DFT results

Formula, Symmetry, Case, Method, Remark, Result
transformation of H2O2 plus AlCl2(PH2)(H2O) into H2O plus AlCl2(OPH2)(H2O) under aqueous conditions, -, "1 mol dm⁻³ in pure water, undissociated forms, no explicit solvent", PBE0-D3(BJ)/SMD//B3LYP-D4, checked against only a few measurements, reaction free energy at 25 °C -387.7 kJ/mol
PH2(a) → PH(a) + H(a) on the Al-terminated (10-11) face of Ni2Al3, -, -, harmonic transition-state theory on optB88-vdW//rev-vdW-DF2, the same calculation in rev-vdW-DF2 missed its lab check on barriers, "lg(k_fwd/s⁻¹) at 200 °C 5.3; lg(k_fwd/s⁻¹) at 300 °C 6.7; lg(k_fwd/s⁻¹) at 400 °C 7.7; common logarithm of the rate constant of the back reaction in s⁻¹ per site, at 300 °C and unit coverages 2.3"
the aqueous reaction H2O2 + Sc(OH)2(NHScF2(H2O))(H2O) → ScF2(OOH)(H2O) + Sc(OH)2(NH2)(H2O), -, "undissociated molecules at 1 mol/L in pure water, no explicit solvent", r2SCAN-D4/SMD//B3LYP-D4, checked against only a few measurements, reaction free energy at 25 °C -68.9 kJ/mol
m-HfO2, -, "Zr_Hf–W_Hf pair, +1 charge state, S = 1/2, symmetry close to C1", r2SCAN on HSE06 geometries, -, total spin population on the Hf atoms 0.04 electrons; total spin population on the O atoms 0.21 electrons; total spin population on the W atoms 0.75 electrons; total spin population on the Zr atoms 0.00 electrons
wurtzite AlN, P6_3mc, "H_i–B_Al pair, M_tot = 1 μ_B at q = 0, M_tot = 0 μ_B at q = -1, metastable state at q = 0", DD-r2SCAN, one charge is never the lowest (negative U), mass-weighted structural difference ΔQ = (Σ mi ΔR_i²)^½ between charge states 0 and -1 1.20 amu^½ Å; largest shift in atomic position between the relaxed 0 and -1 charge states 0.13 Å
amorphous oxide of In and Zn in the atomic ratio 1:3, -, "O atom (bonded to 4 Zn; to 5 Zn without the defect; 2.19 Å from the defect) at an O vacancy (charge +2; the missing O was bonded to 4 Zn; nearest metals Zn at 1.9 Å, Zn at 2.1 Å, Zn at 2.4 Å, Zn at 2.9 Å and Zn at 2.9 Å)", r2SCAN meta-GGA, "not checked against measurements; a learned potential made the glass; without the cell's charged background, about 0.2 eV higher per unit of positive charge; with the core hole its sign may differ", O 1s XPS binding energy shift (initial-state approximation) referenced to the mean of all O sites in the defect-free film -0.01 eV; initial-state ΔBE(O 1s) vs. the same atom without the defect 0.25 eV
a single Mg adatom on monolayer MoSe2, -, -, transition-state theory on r2SCAN+rVV10, this method missed its lab check on barriers, hopping rate per path in the easiest direction at 25 °C 1.1e+11 s⁻¹
bare α-Al2O3(1-102), -, "surface Al atom (bonded to 5 O, and to Cl of the adsorbate; 0.3 Å below the adsorbate-free surface's top heavy atom) beside intact adsorbed HfCl4, coverage 0.82 per nm²", r2SCAN on r2SCAN+rVV10 geometries, -, "Bader charge on Al in the ground state 2.50 e; final-state Bader charge of Al, including the core-hole charge 2.90 e"
Ru(0001) covered by a quarter monolayer of hcp-hollow O in a (2×2) structure, -, "gain peak (mostly the C-C stretch of CH bonded to two C and Pt) in the infrared difference spectrum (after less before, reacting groups only, field normal to the surface, 20 cm-1 line width) of the step Pt(MeCp)Me3 → C9H15Pt* + H* (Pt(MeCp)Me3 dissociates at a C-H bond of the ring's methyl), 1.0 nm² per periodic cell", r2SCAN+rVV10, not checked against measurements; the product may have lower forms, "IR intensity gain per cell, expressed as a single line of equal peak height 5.0 km/mol"
HfZrO4, Pc, "C on O's site next to interstitial H, on the O site with 1 Hf + 2 Zr neighbours at a mean 2.11 Å, net spin 0 μB at charge +3 and 1 μB at charge +2, in a metastable form at charge +2", HSE06 + one-dimensional multiphonon theory, "it has rearranged away from the named sites; one charge is never the lowest (negative U); the carrier changes its orbital on the way; from an extrapolated curve; near or past the s-wave limit, so it only shows fast capture; such values missed their lab check badly, and real capture can be far faster", "direct multiphonon electron capture cross-section at 300 K, charge state +3 9.2e-13 cm²; direct multiphonon electron capture cross-section at 150 K, charge state +3 1.9e-12 cm²; direct multiphonon electron capture cross-section at 450 K, charge state +3 5.7e-13 cm²; direct multiphonon electron capture coefficient at 300 K for the defect in charge state +3 8e-06 cm³/s; local Arrhenius activation energy of the electron-capture cross-section σn at about 300 K, trap charge +3 before capture -0.03 eV"
monoclinic O2Zr, -, "C_O–C_O pair, charge -1, spin 1/2, on the O site with 4 Zr at a mean 2.21 Å and the O site with 3 Zr at a mean 2.09 Å, about C1 symmetry, nucleus: O with 3 Zr at 2.06 to 2.13 Å, 4.9 Å from the atom with the most spin", HSE06 hybrid DFT, this charge is never the stable one, isotropic hyperfine parameter a for ¹⁷O -6.25 MHz; anisotropic part b of the ¹⁷O hyperfine interaction (A∥ = a_iso + 2b) -0.79 MHz; ¹⁷O quadrupole coupling constant -1.00 MHz; nuclear quadrupole coupling asymmetry η 0.22; ∫(ρ↑ − ρ↓) dV over the atom's Voronoi cell 0.005 electrons; local s-channel spin population (PAW-sphere projection) 0.001 electrons
complex of Ti(CH3)4 with Al(CH3)2I formed when Ti(CH3)3I and Al(CH3)3 exchange ligands in the gas phase, -, calculated as a singlet, r2SCAN-D4//ωB97X-D3(BJ), not checked against measurements, "enthalpy minus the summed enthalpies of the isolated reactants, all at 298 K -18.6 kJ/mol"
centrosymmetric tetragonal P42/nmc Hf0.5Zr0.5O2 with Se on 6.25% of the anion positions, -, "fully relaxed, single Hf16Zr16O60Se4 SQS", r2SCAN meta-GGA, "not checked against measurements; the tetragonal cell is distorted, and is tetragonal only on average", minimum pseudocubic lattice parameter 5.167 Å; intermediate axis length of the pseudocubic unit cell 5.199 Å; maximum pseudocubic lattice parameter 5.412 Å
Al2O3 on Al0.25Ga0.75N(0001), -, Ga atom (bonded to 1 O at 1.93 Å and 3 N at 1.94 to 1.95 Å; bonded to the added O; 1.6 Å into the Al0.25Ga0.75N from the interface at the N face (000-1) of Al0.25Ga0.75N) at an N dangling bond (backed by three Ga) with O in place of the N (charge 0; 1.2 Å into the Al0.25Ga0.75N from the interface at the N face (000-1) of Al0.25Ga0.75N) in a stack, PBEsol ΔSCF on HSE06 geometries, atoms' shifts narrowly missed their lab check; one small model of the interface; the glass has partly ordered, "Ga 2p CLS vs. the mean BE in the defect-free Al0.25Ga0.75N interior 0.33 eV; initial-state component of the Ga 2p binding-energy shift, referenced to the average peak position inside the pristine Al0.25Ga0.75N 0.15 eV; total Ga 2p BE shift minus its initial-state part (ref. mean line inside defect-free Al0.25Ga0.75N) 0.18 eV"
missing N atom near the interface of an Al2O3 film on GaN(0001), -, "depth 6.2 Å in the GaN, N-polar (000-1) face against Al2O3, interface 2", r2SCAN meta-GGA, one site in one model; shallow levels aren't counted, stable charge state at the VBM of GaN 1 e; most stable defect charge when the Fermi energy is at the bottom of the GaN conduction band 0.00 e
fluorinated β-Ga2O3 (010) surface with an F coverage of 11.6 nm⁻², -, "ligand transfer F* + SiF3Cl → Cl* + SiF4, which hands Cl to a top Ga atom (originally bonded to 3 F and 2 O), 1.37 nm² slab cell", rev-vdW-DF2//r2SCAN+rVV10, "r2SCAN+rVV10 missed its lab check on barriers; the barrier may be largely the molecule's release from another site; the surface is metastable, as it has a lower form", barrier height measured from the adsorbed state 0.45 eV; ETS − E_separated reactants -0.12 eV; reverse barrier from the adsorbed products 0.22 eV
NH4⁺-assisted cleavage by F⁻ of the Ge–Si bond in a GeH2(OH)-SiH3 cluster representing SiGe in water, -, "with 3 extra water molecules treated explicitly, 1 mol L⁻¹ preassembled etchant, via an associative pathway", r2SCAN-D4/SMD//B3LYP-D4, "this method missed its lab check; no saddle was found, so a constrained structure stands in for it", Gibbs free energy change at 25 °C from the separated reactants to transition state 1 (Ge-F bond-forming step) 43.9 kJ/mol; ΔG‡(TS2) with respect to the separated reactants for Ge–Si bond scission at 25 °C 136.3 kJ/mol
pristine (010) facet of Pnma NiSi (smallest lattice constant b), -, "Cl atom (bonded to W, and to Si of the surface; one of 2 alike) of intact adsorbed WCl5, θ = 0.89 nm⁻²", r2SCAN ΔSCF on r2SCAN+rVV10 geometries, "not checked against measurements; the thin slab distorts; the surface is metastable, as it has a lower form; at best metastable, as a reacted form is lower", "Cl 2p3/2 BE shift (after adding the work function of the surface without adsorbates, reference: Cl attached to H in HCl vapor) -3.54 eV; Cl 2p3/2 BE shift, initial-state part (adsorbate-free surface WF added, reference: Cl bonded to H in gas-phase HCl) 0.54 eV; electronic relaxation part of the work-function-corrected chlorine 2p3/2 XPS shift vs. Cl attached to H in HCl vapour (Φ of the adsorbate-free surface added) -4.08 eV"
"amorphous mixed oxide of indium, gallium and zinc in the atomic proportions 2:1:1", -, "In atom (neighbours O at 2.16, 2.18, 2.22, 2.24 and 2.37 Å; H at 1.77 Å; nearest metal Ga at 2.89 Å; 1.77 Å from the defect) at interstitial H (charge -1; as H on metal; nearest metals In at 1.8 Å, In at 2.7 Å, Zn at 2.8 Å, Zn at 2.9 Å and Zn at 3.5 Å)", r2SCAN meta-GGA, "such values missed their lab check, which had only other elements; a learned potential made the glass; usually not the lowest form at this charge", C_Q(¹¹⁵In) -213 MHz; asymmetry parameter of the nuclear quadrupole interaction 0.47
interstitial-type O defect near the boundary of a SiO2 layer on Si3N4, -, "on the a-SiO2 side, 0.5 Å from interface 2, bonds to Si: 2 at charge +2, 2 at charge -2", r2SCAN meta-GGA, one site in one model; shallow levels aren't counted; includes a wider rearrangement of the stack; its depth differs with its charge, stable charge state q at EF = EV (amorphous Si3N4) 1 e; defect charge state with the Fermi level at the conduction band edge of amorphous Si3N4 -2 e
3C-SiC, F-43m, "Au on Si's site, neutral, 3 unpaired electrons", PBEsol (partly with r2SCAN force constants) + T-matrix, "not checked against measurements; leaves out scattering by the defect's spin or reorientation; from a small supercell, whose images affect the defect strongly", "frequency of the lowest phonon-scattering resonance, sharp or broad, determined from scattering phase shifts 2.9 THz"
Si2Cl6 adsorbed on Si-terminated CoSi2(111) precovered with 2.7 Me-amd per nm², -, "1.49 nm² cell, Me-amd: N,N'-dimethylacetamidinate", rev-vdW-DF2, this method missed its lab check on clean surfaces; the layer has a lower arrangement that the search missed, adsorption energy E_ads (negative = bound) -0.56 eV
"free-standing defect-free h-BN monolayer with one Ta adatom, at 6% biaxial tensile strain", -, -, rev-vdW-DF2 on r2SCAN+rVV10 geometries, the same calculation in r2SCAN+rVV10 missed its lab check, "binding energy at the most stable site, relative to the free atom (positive = bound) 1.21 eV; penetration transition-state energy vs. free atom 0.69 eV"
zinc-blende GaP, F-43m, "Ir_Ga center, net spin moment: 3 μB for charge -1, 2 μB for charge -2", r2SCAN + one-dimensional multiphonon theory with HSE06 coupling, "the spin is unsure; from an extrapolated curve; such values missed their lab check badly, and real capture can be far faster", "direct multiphonon electron capture cross-section at 300 K, charge state -1 1.1e-16 cm²"
reactant adduct in the vapor-phase protolysis step Hf(CH3O)4 + CH3CH2OH → Hf(CH3CH2O)(CH3O)3 + CH3OH, -, calculated as a singlet, r2SCAN-D4//ωB97X-D3(BJ), not checked against measurements, "enthalpy minus the summed enthalpies of the isolated reactants, all at 298 K -56.7 kJ/mol"
Ga3AlP4, P-43m, "Sb on Al's site, an ordered alloy", r2SCAN with HSE06 band edges, -, zero-phonon line energy E_ZPL for capture of an electron by the defect with charge +2 1.18 eV; Franck-Condon shift dFC for capture of an electron by a center of charge +2 0.22 eV; mean energy of the phonons coupled to electron capture by a center of charge +2 37 meV; lower-bound Huang-Rhys factor for capture of an electron by the defect with charge +2 6.0; classical electron capture barrier for charge state +2 1.03 eV; PL band width W(300 K) for electron capture by the +2 state 0.27 eV
the reaction ZrHBr3* → ZrBr3* + H* on Al-terminated D023-ZrAl3(110), -, -, RPBE//rev-vdW-DF2, -, activation barrier relative to the adsorbed reactant 0.58 eV
Ta(CH3)2(NH)Cl* → Ta(CH3)2Cl* + NH* on the N-terminated ε-TaN(10-11) surface, -, -, rev-vdW-DF2, this method missed its lab check, activation barrier relative to the adsorbed reactant 0.75 eV
clean (110) surface of GaAs, -, "Ta atom (bonded to 5 N, and to As of the surface) of intact adsorbed Ta(NMe2)5, θ = 0.74 nm⁻²", HSE06 ΔSCF on r2SCAN+rVV10 geometries, "its lab check passed, but had no case like this; its calibration, in a metal, may not carry over; less sure for a transition metal in a compound", BE(Ta 4f7/2) relative to E_vac of the surface prior to adsorption (single-line experimental calibration) 29.61 eV
La segregated at the Σ5 (310)[001] symmetric tilt grain boundary in bcc Mo, -, one impurity atom per 0.78 nm², RPBE, only its sign in r2SCAN was checked against measurements, "solute-induced change in the work of separation per solute atom in the Rice-Wang model, lowest-energy site on either fracture surface (negative = embrittling) -3.36 eV"
Al_3 supported on β-Si3N4 (10-10) with 4.5 NH2 per nm² and 4.5 NH per nm², -, most stable structure that is 3D or stands on the surface, r2SCAN+rVV10, an atom lies within the surface, "min. d(Al–Al), intracluster 2.47 Å; closest contact with a surface N atom 2.04 Å; net spin magnetization of the cluster by Hirshfeld partitioning 0.8 μ_B; adhesion energy of the cluster to the support, without cluster relaxation energy (positive = attractive) 2.42 eV"
bixbyite In2O3, Ia-3, "Mo on In's site next to N on O's site, charge +1, spin 1/2, on the In site with 6 O at a mean 2.19 Å, about C1 symmetry, nucleus: In with 6 O at 2.12 to 2.24 Å, 3.95 Å from the atom with the most spin", DD-PBE0 on HSE06 geometries, the isotropic part lacks core polarization, "Fermi contact hyperfine parameter a of ¹¹⁵In 53.4 MHz; axial component of the ¹¹⁵In hyperfine tensor, (A∥ − a_iso)/2 1.73 MHz"